We ran PBEsol ΔSCF on r²SCAN+rVV10 geometries on a Cl atom (bonded to W; Cl-W 2.27 Å) of intact adsorbed WOCl4 on bare (0001) surface of α-Al<sub>2</sub>O<sub>3</sub> (coverage 0.73 per nm²) (remark: its lab check passed, but had no case like this; partly dissociated, with a bond stretched by over 18%; at best metastable, as a reacted form is lower; a bond of the surface opens; less sure, as electrons probably drifted into a level that the hole pulls down) and found that its E<sub>B</sub>(Cl 2p3/2) (adsorbate-free surface E<sub>vac</sub> = 0, calibrated to one experimental line) is 204.75 eV.
When Si on Ga's site with added H near the interface of SiO2 on the polar faces of GaN (3.3 Å into the GaN from interface 1, the Ga face, (0001), of GaN against SiO2) is calculated with HSE06 (remark: one site in one model; not checked against measurements), the H passivation (binding) energy vs. interstitial H at 4.8 Å depth in GaN, E<sub>F</sub> − E<sub>VBM</sub> = 0 in GaN, positive if bound is 0.32 eV, the E<sub>bind</sub>(H) w.r.t. H_i 4.8 Å into GaN, positive if bound, E<sub>F</sub> = E<sub>midgap</sub> of GaN is 0.32 eV and the dissociation energy to interstitial H 4.8 Å inside the GaN, Fermi level at the bottom of the GaN conduction band is 0.75 eV.
We ran HSE06 on r²SCAN geometries on an O atom (bonded to 1 Ga and 3 Zn at 1.84 to 2.20 Å) in amorphous mixed oxide of indium, gallium and zinc in the atomic proportions 2:1:3 (defect-free, quenched sample 5) (remark: such values missed their lab check; a learned potential made the glass; the sign means little, as η is near 1) and found that its ¹⁷O quadrupole coupling C_Q (eQV_zz/h) is 1.92 MHz.
We ran optB88-vdW//rev-vdW-DF2 on the reaction Ir(C2H4)2(Cp)* → Ir(cyclo[CCHCHCHCH])(C2H4)2* + H* on Ir(211) precovered with 7.7 NH per nm² (1.82 nm² cell) (remark: the same calculation in rev-vdW-DF2 missed its lab check on clean surfaces' barriers; any barrier to entering the layer is left out) and found that its transition-state level on the energy profile, with the gas-phase reactant as zero is -0.46 eV.
When SiH<sub>4</sub> on Si-terminated tetragonal MoSi<sub>2</sub>(112) with 9.7 preadsorbed F atoms per nm² (1.24 nm² cell) is calculated with rev-vdW-DF2 (remark: the surface itself rearranges; may include a further rebuilding of the surface), the net Bader charge of the adsorbate is 0.07 e, the work function shift upon adsorption is -0.26 eV and the highest harmonic vibrational frequency of the adsorbate is 2207 1/cm.
We ran r2SCAN on interstitial N neighboring a Ge dopant on an Al site in AlN (aluminum nitride) (charge -2, Cs symmetry) and found that its N–Ge bond length at the defect is 1.771 angstrom and its net spin magnetic moment is 0 μB.
We ran r2SCAN on an As dangling bond (backed by one Al, one Ga and one In) with S in place of the As near the interface of Al2O3 on As-terminated In0.5Ga0.5As(001) (1.1 Å into the In0.5Ga0.5As from interface 1, the upper As-terminated (001) face of In0.5Ga0.5As against Al2O3) (remark: one site in one model; shallow levels aren't counted) and found that its stable charge state across the In<sub>0.5</sub>Ga<sub>0.5</sub>As band gap is 0.00 e.
We ran HSE06 on Al on Si's site next to a vacancy of N in β-Si3N4 (P63/m) (on the N site with 3 Si neighbours at a mean 1.74 Å, net spin 1 μB at charge -1 and 0 μB at charge -2) (remark: the pair isn't bound at some charges; such barriers missed their lab check, and real ones can be far lower) and found that its classical barrier to electron trapping by the defect in charge state -1, from configuration-coordinate curves is 0.27 eV and its Marcus electron-capture barrier, q = -1 is 0.28 eV.
When Nb filling a single Rh vacancy 0.5 Å beneath the MnP-type RhSi(011) surface with Si termination (axes b < a < c) is calculated with BEEF-vdW on rescaled rev-vdW-DF2 geometries (remark: the same calculation in rev-vdW-DF2 missed its lab check on pure metals), the E<sub>f</sub>(Nb_Rh) with respect to solid Nb and Rh is 1.82 eV and the E<sub>seg</sub> (vs. equivalent site 3.3 Å deep, negative when this site is preferred) is 0.17 eV.
We ran LDA on TiO<sub>2</sub>:Bi,Ta (rutile, 1 Bi_Ti + 1 Ta_Ti in 16 f.u.) (lowest arrangement found, stress-free, space group C2, the ideal rutile cell's axes a ≤ b) (remark: not checked against measurements; the rutile cell can't hold a distortion that may lower it; functionals disagree on how polar it is; undoped rutile TiO2 comes out much too soft; includes local shifts around the defects) and found that its average polar displacement of Ti along a is 0.013 angstrom, its avg. Ti polar shift ∥ b is 0.013 angstrom and its average polar displacement of Ti along c is 0.000 angstrom.
When the reaction H2S(g) → SH* + H* (dissociative adsorption; SH goes to the Al atom and H to the As atom) at two bonded surface atoms (bare Al and bare As) on clean AlAs(110) (1.36 nm² cell) is calculated with r²SCAN+rVV10, the saddle-point distance R(S···Al) of the bond formed in the reaction is 2.32 angstrom, the saddle-point distance R(H···As) of the bond formed in the reaction is 1.71 angstrom, the saddle-point distance R(S···H) of the bond broken in the reaction is 1.86 angstrom and the lower bound for the imaginary frequency ν‡ at the saddle point is 775 1/cm.
We ran LAK on r²SCAN geometries on an O atom (bonded to 4 In; 3.51 Å from the defect) at interstitial H (charge -1; as H on metal; nearest metals In at 2.1 Å, In at 2.2 Å, In at 2.4 Å, In at 2.5 Å and In at 3.2 Å) in amorphous In2O3 (remark: such values missed their lab check; a learned potential made the glass; usually not the lowest form at this charge; includes a lasting rearrangement of the glass) and found that its ¹⁷O quadrupole coupling C_Q (eQV_zz/h) is -1.72 MHz.
When Na migration by the interstitial mechanism in Ti2AlN (P63/mmc) is calculated with optB86b-vdW on r²SCAN geometries (remark: not checked against measurements), the barrier to migration parallel to the (001) plane is 0.21 eV, the upper-bound activation energy for migration in three dimensions is 6.35 eV and the formation energy of the highest transition state for Na migration, referenced to bulk Na is 4.98 eV.
When Ru on a lattice site in Ge (germanium) (at the measured lattice, charge -1, spin 1/2, about C3v symmetry, nucleus: Ge with 1 Ru at 2.37 Å and 3 Ge at 2.45 Å, 2.37 Å from the atom with the most spin) is calculated with r²SCAN on HSE06 geometries (remark: sensitive to the k-mesh; rough, as it's sensitive to the k-mesh; the isotropic part lacks core polarization), the isotropic ⁷³Ge hyperfine constant is -40.2 MHz and the anisotropic ⁷³Ge hyperfine coupling constant b (A∥ = a + 2b) is -2.40 MHz.
We ran HSE06 on missing O atom with S added, near the boundary of amorphous Al<sub>2</sub>O<sub>3</sub> on amorphous InGaZnO<sub>4</sub> (5.1 Å into the amorphous Al2O3 from interface 1) (remark: one site in one model; the passivant doesn't stay bonded at the defect; the defect moves or rebonds away from this site) and found that its net magnetic moment (spin only) in charge state +5 is 1 μB, its shortest bond length of the S atom, to O, charge state +5 is 1.571 angstrom, its IAO charge of the S atom, charge state +5 is 1.30 e and its Hirshfeld spin moment of the S atom carrying the most spin, charge state +5 is 0.52 μB.
When the surface obtained from bare rutile GeO<sub>2</sub>(110) by removing 3.7 O per nm² and incorporating 2 Cl for every O lost (1.07 nm² cell) is calculated with r²SCAN+rVV10 (remark: sensitive to the slab's thickness), the shift of the vacuum level from the unmodified surface, relative to the potential deep in the slab is 0.00 eV.
We ran r2SCAN on HfO<sub>2</sub> (hafnium oxide) (Pca2<sub>1</sub>) (polar orthorhombic structure, axes b < c < a, in tension along [010], other stresses relaxed) and found that its bond distance r_Hf–O (bond with the largest elongation, ε<sub>tensile</sub> = 12.5%) is 2.216 angstrom, its bond distance r_Hf–O (bond with the largest elongation, ε<sub>tensile</sub> = 15%) is 2.329 angstrom, its bond distance r_Hf–O (bond with the largest elongation, ε<sub>tensile</sub> = 16.2%) is 2.395 angstrom and its bond distance r_Hf–O (bond with the largest elongation, ε<sub>tensile</sub> = 17.5%) is 2.474 angstrom.
We ran r2SCAN on an O atom (bonded to 3 Ga; 2.41 Å from the defect) at interstitial H (charge +1; as a hydroxyl; nearest metals Ga at 2.3 Å, Ga at 2.6 Å, Ga at 2.7 Å, Ga at 2.7 Å and Ga at 2.9 Å) in Ga<sub>2</sub>O<sub>3</sub> with an amorphous structure (remark: such values missed their lab check; a learned potential made the glass) and found that its ¹⁷O quadrupole coupling C_Q (eQV_zz/h) is 4.41 MHz and its asymmetry parameter η of the electric field gradient tensor is 0.42.
When atomic N adsorbed on bare Nb(110) (coverage 0.81 per nm²) is calculated with RPBE (remark: the same calculation in r2SCAN+rVV10 missed its lab check), the adsorption energy (negative if bound) is -7.26 eV and the adsorption energy using one-half the total energy of free N<sub>2</sub> as the zero is -2.20 eV.
We ran HSE06 on r²SCAN+rVV10 geometries on the antipolar Pbca phase of Hf<sub>0.5</sub>Zr<sub>0.5</sub>O<sub>2</sub> with Sr substituted on 3.12% of the cation sites and 1.56% of the O sites vacant for charge compensation (clamped to the polar phase's (111) plane at +2% biaxial strain, in its own lowest orientation, one quasi-random Zr16Hf15SrO63 cell) (remark: not checked against measurements) and found that its calculated electronic band gap (counting any defect levels) is 5.4 eV.
We ran LAK on r²SCAN geometries on an O atom (bonded to 2 In and 1 Ga; 2.61 Å from the defect) at interstitial H (charge -1; as H on metal; nearest metals In at 1.8 Å, Zn at 2.2 Å, In at 2.8 Å, In at 3.2 Å and In at 3.2 Å) in amorphous In-Ga-Zn oxide (In:Ga:Zn = 10:1:1) (remark: such values missed their lab check; a learned potential made the glass; usually not the lowest form at this charge; includes a lasting rearrangement of the glass) and found that its ¹⁷O quadrupole coupling C_Q (eQV_zz/h) is 4.77 MHz.
We ran r2SCAN on cleavage along the (101) plane of TaAl<sub>3</sub> (tantalum trialuminide) (I4/mmm) (D022 structure, cut between atomic planes 0.87 Å apart, with Al outermost on both sides) (remark: r2SCAN probably overstates the clean faces' magnetism) and found that its decohesion stress at 0.15 Å opening without atomic relaxation is 13.6 GPa, its decohesion stress at 0.3 Å opening without atomic relaxation is 22.1 GPa, its decohesion stress at 0.45 Å opening without atomic relaxation is 26.7 GPa, its decohesion stress at 0.6 Å opening without atomic relaxation is 28.4 GPa, its decohesion stress at 0.64 Å opening without atomic relaxation is 28.5 GPa and its decohesion stress at 0.8 Å opening without atomic relaxation is 27.7 GPa.
When magnesium at the coincidence-lattice interface between Mo(110) and the Si-terminated (111) face of cubic 3C-SiC (one solute atom per 0.84 nm², matched at 6:5 surface cells, rotated by 19.5°, SiC strained by 2.3% and 0.2%) is calculated with r2SCAN (remark: not checked against measurements; an idealized interface, with no sites tried inside the SiC), the lowest segregation energy, referenced to a substitutional site in bulk Mo (negative values favour segregation) is -0.69 eV.
We ran r²SCAN+rVV10 on a W atom (in F5W; bonded to 5 F, and to O of the surface) of the adsorbed product of the step O-H* + WF6 → O-WF5* + HF on 4H-SiC(0001) with each outermost Si capped by one OH (coverage 1.02 per nm²) (remark: an idealized termination; the product may have lower forms) and found that its distance from W to its nearest bonded F neighbour is 1.83 angstrom, its maximum bond distance r<sub>max</sub>(W–F) is 1.88 angstrom, its interatomic distance of the W-O bond (adsorbate to substrate) is 1.85 angstrom and its height above the topmost non-hydrogen atom of the adsorbate-free surface is 2.0 angstrom.
When the reaction Ni(Me-amd)2* + O* → Ni(CH3NC(CH3)NCH2)(Me-amd)* + OH* on Ni(111) (Me-amd: N,N'-dimethylacetamidinate) is calculated with rev-vdW-DF2 (remark: this method missed its lab check; the barrier may be too low, as DFT didn't follow the whole path), the reaction barrier referenced to the separately adsorbed reactants is 1.10 eV.
When a Sb dopant on a Ru site in RuSi (ruthenium monosilicide) (Pm-3m) is calculated with r2SCAN (remark: not checked against measurements; may not be converged with the cell's size), the solution energy of Sb relative to bulk Sb and bulk Ru is 7.27 eV.
We ran rev-vdW-DF2 on the transfer of one nitrogen atom from adsorbed MoO<sub>2</sub>NBr to the Mo/N-terminated β-Mo<sub>2</sub>N(001) surface to leave adsorbed MoO<sub>2</sub>Br and found that its length of the breaking Mo-N bond in the transition state is 3.22 angstrom, its ν‡ (magnitude of the imaginary frequency, fixed slab) is 161 1/cm, its transition-state net Bader charge of the adsorbate is -1.92 e and its ΔE<sub>ZPE</sub>‡ for the forward reaction is -0.02 eV.
When the etch step (*O)SiF3 + HCl(g) → *OH + SiClF3(g) (HCl breaking the last Si-O back bond; once the site has reacted with 2 HF) on α-cristobalite SiO2(101) with 4.9 NH2 per nm² (1.63 nm² cell) is calculated with HSE06-D3(BJ)//r²SCAN+rVV10 with a CCSD(T) cluster correction (remark: not checked against measurements; a proton is already shared or passed in the adsorbed state; the surface is metastable, as it has a lower form), the ΔE<sub>ads</sub> prior to reaction (< 0 when bound) is -0.74 eV.
We ran optB88-vdW//rev-vdW-DF2 on the reaction MoO2(acac)2* → MoO2(acac)* + acac* on Mo(111) (acac: acetylacetonate) (remark: this method puts whole depositions too far uphill) and found that its ΔE<sub>r</sub> (each adsorbed species calculated separately) is -1.16 eV.
When the second intermediate species in Si–N bond rupture through attack of HF<sub>2</sub>⁻ on SiF<sub>3</sub>-NHSiH<sub>3</sub> (a molecular model of silicon nitride) in aqueous medium (2 further explicit waters, etchant at 1 mol/L, associative path; at this point: adduct) is calculated with ωB97M-V/SMD//B3LYP-D4, the Si-N WBO (bond to leaving group) is 0.59, the IAO partial charge of the central Si is 2.04 e and the IAO partial charge of the leaving nitrogen atom is -1.04 e.
When interstitial O in amorphous Ga-Zn oxide (Ga:Zn = 1:2) (at a site where it rests at charge 0 as a peroxide ion, with O bonded to Zn at 1.96 Å, Ga at 1.98 Å, and O bonded to Ga at 1.89 Å, Zn at 2.08 Å, Fermi level at the conduction band minimum, against ½O2) is calculated with r2SCAN (remark: a learned potential made the glass; not checked against measurements, and a related check on crystals missed; one site in one model; the holes would rather be in the valence band), the E<sub>form</sub>, charge state 0 is 0.99 eV.
When substitutional S on the O site near the interface of amorphous HfO<sub>2</sub> on monolayer MoS<sub>2</sub> (1.4 Å into the amorphous HfO2 from interface 2, at a site bonded to 4 Hf, Fermi level at the VBM of monolayer MoS2, against orthorhombic S8 and O2 molecules) is calculated with r²SCAN+rVV10 (remark: one site in one model; includes a wider rearrangement of the stack; not converged with the cell's size; not checked against measurements), the E<sub>form</sub>(q = +2) is 1.95 eV.